{"formula": "LaGd2Fe", "sg": "Pnma", "xc": "PBE", "density [g cm⁻³]": 7.70, "ΔE vs. competing phases [meV/atom]": 35, "cohesive energy (E_coh) [eV per atom]": 4.12, "density of states at the Fermi level [per eV per atom]": 1.14}
{"formula": "Ti4Os7Si6", "sg": "Im-3m", "xc": "PBE", "density [g cm⁻³]": 11.38, "ΔE vs. competing phases [meV/atom]": 87, "cohesive energy (E_coh) [eV per atom]": 6.87, "density of states at the Fermi level [per eV per atom]": 0.31}
{"formula": "La2MoO6", "sg": "I-42m", "xc": "r²SCAN+D4", "density [g cm⁻³]": 5.27, "ΔE vs. competing phases [meV/atom]": 91}
{"formula": "KCrBr3", "sg": "C2/c", "xc": "r²SCAN", "density [g cm⁻³]": 3.60, "ΔE vs. competing phases [meV/atom]": 16, "cohesive energy (E_coh) [eV per atom]": 3.07}